r2SCAN + T-matrix run on AlSb (aluminium antimonide), antimony vacancies, charge +3 (remark: not checked against measurements; the defect's scattering is probably a little low; a charged defect's resonance can depend on the cell's size; a lower structure may have been missed; this charge state may not be the stable one) finished: lowest resonant phonon-scattering frequency, sharp or broad, from the scattering phase shifts = 3.6 THz
RPBE//rev-vdW-DF2 run on reaction CH2NH* → CH2* + NH* on Al-terminated D0₂₃-ZrAl3(110) (remark: not checked against measurements) finished: ΔrE for separately adsorbed species = -1.30 eV
r2SCAN + T-matrix and Boltzmann transport run on 3C-carborundum, point defect Au_{C}, charge +1, no free-carrier scattering, 1e20 defects/cm³ (remark: this method missed its lab check on dopants that give free carriers; the defect's scattering is probably a little low; rough, as its electronic state depends on the k-points) finished: lattice thermal conductivity κL at 200 K = 167 W/(m K), lattice thermal conductivity κL at 400 K = 125 W/(m K), lattice thermal conductivity κL at 600 K = 98.2 W/(m K)
r2SCAN+rVV10 run on adsorbed TaCl5 on bare Ta(110), coverage 0.81 per nm², intact (remark: at best metastable, as a reacted form is lower in r2SCAN+rVV10) finished: shortest Ta–Ta adsorbate–surface bond = 2.68 angstrom, shortest Cl_ads–Ta_surf bond distance = 2.61 angstrom, largest change in Ta-Cl bond length on adsorption = 0.291 angstrom
r²SCAN run on amorphous indium zinc oxide with an atomic In:Zn ratio of 5:1, O atom (bonded to 3 In and 1 Zn; 2.79 Å from the defect) at interstitial H (charge -1; as H on metal; nearest metals In at 1.8 Å, Zn at 1.9 Å, In at 2.8 Å, Zn at 2.9 Å and In at 2.9 Å) (remark: not checked against measurements; a learned potential made the glass; usually not the lowest form at this charge; without the cell's charged background, about 0.2 eV higher per unit of positive charge; with the core hole its sign may differ) finished: O 1s BE shift (initial state only) vs. mean O BE of the defect-free film = 0.14 eV, initial-state contribution to the O 1s binding energy shift, referenced to the same atom with no defect present = -0.12 eV
GGA-PBEsol run on amorphous SiO2 with 4.1 OH/nm², band of the Si-O stretch of OH bonded to Si (mixed with the bend of OH bonded to Si; motion of the slab's own bonds; the lower in wavenumber of 2 such; one mode per cell) at the reacting site after the step O-H* + O-Ru(EtCp)* → (O)2Ru* + EtCpH (earlier: Ru(EtCp)(dmpd) binds at O-H and loses dmpd as Hdmpd; dmpd = 2,4-dimethylpentadienyl), 1.5 nm² cell (remark: one small patch, and a learned potential made the glass; the product may have lower forms) finished: average length of the bonds undergoing the stretching vibration = 1.677 angstrom
ωB97M-V//ωB97X-D3(BJ) run on pre-reactive complex in the gas-phase insertion reaction of MoF5 with SiF2 to give Mo(SiF3)F4, doublet (remark: not checked against measurements) finished: enthalpy relative to the separated reactants at 298 K = -66.4 kJ mol⁻¹
HSE06 on r2SCAN geometries run on SiGe (F-43m) with V on 3.12% of the Ge sites (7.3×10²⁰ cm⁻³), ordered alloy, periodic array of neutral dopants, at the undoped r2SCAN lattice, no spin-orbit coupling (remark: not checked against measurements) finished: Fermi energy measured down from the top of the valence band in the dopant-free host with as many holes and a uniform neutralizing background = 0.295 eV
HSE06-D3(BJ) run on AlN(10-10) (bare), band of the rock of CH3 bonded to N (mixed with the antisymmetric N-C stretch of CH3 bonded to N; the lower in wavenumber of 2 such; 12 modes per cell) at the reacting site after the step Hf(NMe2)4 → Hf(NMe2)3* + NMe2*, 0.9 nm² cell (remark: not checked against measurements; this method's intensities are noisy here, and weak ones by twofold or more; the product may have lower forms) finished: IR intensity per cell with the field normal to the surface = 4.3 km/mol
r2SCAN+rVV10 run on otherwise H-covered Ge(110), reaction Si3H8(g) → Si3H7* + H* (dissociative adsorption) at two bonded surface atoms (bare Ge and bare Ge), 1.36 nm² cell finished: Si-Ge bond length of the newly formed bond in the product = 2.39 angstrom, H-Ge bond length of the newly formed bond in the product = 1.54 angstrom
RPBE//r2SCAN+rVV10 run on (01-12) InF3, ligand transfer F* + SnCl4 → Cl* + SnFCl3, which hands Cl to a top In atom (originally bonded to 6 F), 1.17 nm² cell (remark: not checked against measurements) finished: reactant adsorption energy before reaction (negative means binding) = 0.33 eV, reaction energy at infinite separation of both reactants and products = 0.09 eV, reaction energy from the separated reactants to the adsorbed products, before desorption = 0.39 eV, desorption energy of the product molecule = -0.31 eV
r²SCAN run on rhombohedral LiNbO3 (lithium metaniobate) (R3c, no. 161), LiNbO3-type structure, in biaxial tension in (11-20), equal strains in the plane, free along its normal (remark: on a k-mesh that may miss the band edges; past the first instability in r2SCAN) finished: computed bandgap under a biaxial strain of 16% = 3.82 eV
r2SCAN molecular dynamics run on bromine-terminated silicon (100) in the 2×1 reconstruction (one Br at each end of every dimer), one impact of a neutral 25 eV F atom, incident along the normal, on a line that passes 0.93 Å from Br 2.1 Å above the top and 0.70 Å from Si at the top, slab at 0 K, depths below the host's highest atom, negative above it (remark: one trajectory, not a mean) finished: projectile kinetic energy Ek at time 0.6 fs = 25.46 eV, projectile kinetic energy Ek at time 4.5 fs = 25.54 eV, projectile kinetic energy Ek at time 8.4 fs = 25.72 eV, projectile kinetic energy Ek at time 12.3 fs = 24.32 eV, projectile kinetic energy Ek at time 16.6 fs = 15.10 eV, projectile kinetic energy Ek at time 21.6 fs = 18.81 eV
HSE run on monoclinic hafnium(IV) oxide, Zr_{Hf}–Y_{Hf} pair, charge 0, spin 1/2, about C1 symmetry, nucleus: Zr with 7 O at 1.99 to 2.26 Å, part of the defect, 3.72 Å from the atom with the most spin (remark: the isotropic part lacks core polarization) finished: anisotropic component (A∥ − A_iso)/2 of the ⁹¹Zr hyperfine tensor = -0.13 MHz
r2SCAN on HSE06 geometries run on baddeleyite (zirconium(IV) oxide), Ta_{Zr}–Sr_{Zr} pair, charge -2, spin 1/2, about C1 symmetry, nucleus: Zr with 7 O at 1.99 to 2.32 Å, 3.92 Å from the atom with the most spin (remark: hardly checked against measurements for such a metal; the isotropic part lacks core polarization; in a test radical the isotropic part was over 25% off the all-electron value) finished: anisotropic component (A∥ − A_iso)/2 of the ⁹¹Zr hyperfine tensor = 1.45 MHz
PBEsol on HSE06 geometries run on zircon-type ZrSiO4, point defect N_{O}, charge +2, spin 1/2, about C1 symmetry, nucleus: O with 1 Si at 1.60 Å and 2 Zr at 2.16 to 2.32 Å, 2.8 Å from the atom with the most spin (remark: a lower, rearranged state exists) finished: isotropic hyperfine parameter a for ¹⁷O = -2.77 MHz, electron–nuclear dipolar coupling constant T for ¹⁷O (A∥ = A_iso + 2T) = -6.49 MHz, ¹⁷O NQCC = -2.30 MHz, Voronoi spin population of the atom = 0.039 electrons
HSE run on interstitial O near the Si4O5N2/Si(001) interface, 0.6 Å into the Si from interface 1, bonded to 2 Si at charge 0 (remark: one site in one model) finished: total spin moment in charge state 0 = 0.00 μB, d_min of the O atom (bond to Si, q = 0) = 1.629 angstrom, intrinsic atomic orbital (IAO) partial charge of O in charge state 0 = -0.90 e
LAK on r2SCAN geometries run on amorphous In-Ga-Zn oxide (In:Ga:Zn = 1:4:1), O atom (bonded to 3 Ga; 2.43 Å from the defect) at an O vacancy holding one H (charge -1; as H on metal; the missing O was bonded to 3 Ga; nearest metals Ga at 1.6 Å, Ga at 1.7 Å, Ga at 2.1 Å, Ga at 3.4 Å and Ga at 3.5 Å) (remark: such values missed their lab check; a learned potential made the glass; metals trap two of the electrons, and in HSE06 such forms are almost never as stable as charge +1) finished: ¹⁷O C_Q = 5.56 MHz
r²SCAN run on zinc-blende GaP (F-43m), Cd on Ga's site next to Si on Ga's site, charge 0, Cs symmetry, local vibrational mode: the highest of 3, mainly a stretch of P-Si finished: fraction of the mode's kinetic energy localized on the defect's Si atom = 0.57, squared amplitude of the normalized mass-weighted eigenvector on a P atom 2.24 Å from the defect Si = 0.33, squared amplitude of the normalized mass-weighted eigenvector on a P atom 2.28 Å from the defect Si = 0.05, angle of the mode eigenvector to a ⟨111⟩ axis at the defect's silicon atom = 7 degrees
HSE run on monoclinic (P21/c) Hf0.5Zr0.5O2 with N on 3.12% of the anion sites and F on 3.12% of the anion sites, stress-free, one quasi-random Hf16Zr16O60N2F2 cell finished: mean static k value at fixed strain = 17.8, smallest eigenvalue of the static εr tensor at zero strain change = 15.4, intermediate principal clamped static permittivity ε^S = 18.6, largest principal static dielectric constant at fixed strain = 19.5
r2SCAN+rVV10 run on anatase-phase TiO2/ZrO2 superlattice with (001) interfaces, 5 and 1 cation planes in turn, stress-free, space group C2 (remark: not checked against measurements) finished: CN_eff(Zr) = 5.6, maximum deviation of zirconium from its ideal crystallographic position = 0.00 angstrom, maximum deviation of oxygen from its ideal crystallographic position = 0.26 angstrom
r2SCAN on r2SCAN+rVV10 geometries run on clean W(110), surface W atom (bonded to H and 10 W, and to O of the adsorbate; 0.1 Å above the adsorbate-free surface's top heavy atom) beside the adsorbed product of the step OH* → O* + H* (earlier: OH is adsorbed alone), coverage 0.88 per nm² (remark: the product may have lower forms) finished: W Bader charge (ground state) = 0.47 e, final-state Bader charge of W, including the core-hole charge = -0.09 e
HSE06 on r2SCAN geometries run on amorphous TeO2 with one added Li atom, charge +1, mean over cells (remark: not checked against measurements; a learned potential made the glass) finished: barrier to diffuse 10 Å from its lowest-energy site = 0.99 eV
HSE run on anatase titanium(IV) oxide (I41/amd, no. 141), migration of the Cu interstitial, path: the lowest for long-range travel, charge +1 (remark: not checked against measurements) finished: migration barrier = 0.59 eV, pressure derivative of the migration barrier, dE_m/dP = 1.7 Å³, slope of migration energy vs. tensile biaxial strain in the (001) plane = -7 meV/%, lowest (signed) strain coefficient of the migration energy among orientations, under uniaxial tension along [100] = -71 meV/%, highest change in migration barrier per unit tensile strain over all orientations, uniaxial stress along [100] = 66 meV/%
binary-encounter-Bethe (BEB) theory on G0W0 levels//ωB97X-D3(BJ) run on gaseous Re(OH)4, name: tetrahydroxorhenium (remark: not checked against measurements) finished: total ionization cross section at an incident electron energy of 10 eV = 0.275 Å², total ionization cross section at an incident electron energy of 12 eV = 0.727 Å², total ionization cross section at an incident electron energy of 15 eV = 2.14 Å², total ionization cross section at an incident electron energy of 20 eV = 4.95 Å², total ionization cross section at an incident electron energy of 30 eV = 9.03 Å², total ionization cross section at an incident electron energy of 50 eV = 12.7 Å²
r2SCAN on HSE06 geometries run on wurtzite GaN (P63mc), Ca on Ga's site next to Ge on Ga's site, charge +1, spin 1/2, about C1 symmetry, nucleus: Ga with 4 N at 1.92 to 1.96 Å, 1.96 Å from the atom with the most spin, the lower in isotropic coupling's size of 2 such finished: ⁶⁹Ga quadrupolar coupling constant CQ = 18.2 MHz, Voronoi spin population of the atom = -0.008 electrons
r2SCAN+rVV10 run on amorphous-phase La2Si2O7, one H2O molecule, at one cell's bottleneck, in a ring of 3 La, 1 Si and 4 O atoms, centred 1.66 Å from the nearest atom of the undisturbed glass, closest contact H to O 1.40 Å, at the transition state (remark: a learned potential made the glass; bonds of the glass change; for the intact gas, which may also react with the glass) finished: Bader charge q_mol of the molecule = -0.05 e, maximum bond length in the molecule = 1.017 angstrom, displacement of the most displaced atom of the amorphous host = 0.84 angstrom, host strain energy = 1.22 eV
HSE06 on r2SCAN geometries run on amorphous gallium zinc oxide with an atomic Ga:Zn ratio of 2:1, Ga atom (bonded to 4 O; 3.72 Å from the defect) at interstitial H (charge +1; as a hydroxyl; nearest metals Ga at 2.4 Å, Zn at 2.5 Å, Zn at 2.6 Å, Ga at 2.7 Å and Ga at 3.0 Å) (remark: such values missed their lab check; a learned potential made the glass; includes a lasting rearrangement of the glass) finished: ⁷¹Ga C_Q = 8.3 MHz
ωB97X-D3(BJ) run on reaction intermediate along the gas-phase insertion pathway from NbF5 and GeH2 to Nb(GeH2F)F4, singlet, with both the old and the new bonds finished: length of the Nb–F bond that is cleaved in the reaction = 2.22 angstrom, Nb–F Mayer BO (bond cleaved in the reaction) = 0.31, r(Nb–Ge) for the bond made in the reaction = 2.59 angstrom, MBO(Nb–Ge) for the bond formed during the reaction = 0.89, r(Ge–F) for the bond made in the reaction = 1.88 angstrom, MBO(Ge–F) for the bond formed during the reaction = 0.57
GGA-PBEsol run on wurtzite beryllium monoxide (P63mc, no. 186), migration of the Hf interstitial, path: the lowest for long-range travel within one plane, charge +4 (remark: a rival form or path lies close; not checked against measurements) finished: pressure derivative of the migration barrier, dE_m/dP = 1.3 Å³, slope of migration energy vs. tensile biaxial strain in the (001) plane = 186 meV/%, lowest (signed) strain coefficient of the migration energy among orientations, under uniaxial tension along [100] = -15 meV/%, highest change in migration barrier per unit tensile strain over all orientations, uniaxial stress along [100] = 127 meV/%
PBE0-D3(BJ)/SMD//B3LYP-D4 run on F⁻-promoted Si–O bond hydrolysis of the SiO2 cluster model Si(OSiH3)3-OH in water, 3 further explicit waters, etchant at 1 mol/L, associative path (remark: this method missed its lab check) finished: Gibbs free energy change from the separated reactants to the product complex at 25 °C = 16.9 kJ mol⁻¹
r2SCAN ΔSCF on r2SCAN+rVV10 geometries run on bare (110) face of InP, F atom (in F5W; bonded to W; F-W 1.88 Å) of the adsorbed product of the step WF6 → WF5* + F*, coverage 0.68 per nm² (remark: its lab check passed, but had no case like this; the product may have lower forms; less sure, as electrons probably drifted into a level that the hole pulls down) finished: BE(F 1s) relative to E_vac of the surface prior to adsorption (single-line experimental calibration) = 689.24 eV